{"formula": "tetragonal Mg4AgGa5", "sg": "P4/mmm", "case": "(101) facet, slab thickness = 6.0 Å", "xc": "HSE06", "remark": "doubtful: it includes the strain energy of another functional's geometry", "surface energy σ [J m⁻²]": 0.66}
{"formula": "rhombohedral CaRhSb2", "sg": "R3m", "case": "(11-20) facet, slab thickness = 6.4 Å", "xc": "mBEEF", "remark": "doubtful: it includes the strain energy of another functional's geometry", "surface energy σ [J m⁻²]": 0.76}
{"formula": "Ru5Rh", "sg": "R32", "case": "(10-10) surface, 5.4 Å film", "xc": "PBEsol", "E_vac − E_F [eV]": 4.63}
{"formula": "In2PSb", "sg": "P21/m", "case": "(010) surface, 8.3 Å film", "xc": "HSE06", "E_vac − E_F [eV]": 4.39}
{"formula": "Ru4IrPtNi2Al8", "sg": "Fmm2", "xc": "PET-OMat-S (machine-learned potential)", "compression modulus [GPa]": 188}
{"formula": "orthorhombic MgNiSn2", "sg": "Cmmm", "case": "substitutional cobalt impurity at the nickel site, site fraction 1/9", "xc": "PBEsol", "electronic density of states near the Fermi level (within about 0.4 eV) [states/eV per atom]": 0.389}
{"formula": "rhombohedral KRhSe2", "sg": "R3m", "case": "substitutional manganese impurity at the rhodium site, Mn doping level: 14.3%", "xc": "r²SCAN", "total magnetic moment per cell [Bohr magnetons]": 4, "highest spin moment of any atom [Bohr magnetons]": 4.089}
{"formula": "CaZnSi", "sg": "P63/mmc", "case": "(11-20) surface, 6.3 Å film", "xc": "r²SCAN", "theoretical energy gap [eV]": 0.00}